First-principles data

InGaZnO$_4$ (amorphous), O atom (bonded to 2 In, 1 Ga and 1 Zn; to 1 In, 1 Ga and 1 Zn without the defect; 2.60 Å from the defect) at an O vacancy holding two H (charge +2; as one H on metal and a hydroxyl; the missing O was bonded to 3 In and 1 Zn; nearest metals In at 2.0 Å, In at 2.3 Å, In at 2.4 Å, Zn at 2.4 Å and Zn at 3.0 Å); r2SCAN (remark: not checked against measurements; a learned potential made the glass; without the cell's charged background, about 0.2 eV higher per unit of positive charge; with the core hole its sign may differ); initial-state O 1s binding-energy shift (relative to its element's mean in the defect-free film) 0.64 eV; initial-state O 1s binding-energy shift (relative to the same atom without the defect) 0.59 eV